Calculated properties

Al$_2$InGa$_3$As$_6$ in No. 157 (-0.8% isotropic strain within the (0001) plane) was studied in GFN1-xTB (tight binding), where its E$_{strain}$ equals 1.231 meV atom⁻¹ and its ⟨σ$_∥$⟩ (tension positive) equals -1.079 GPa.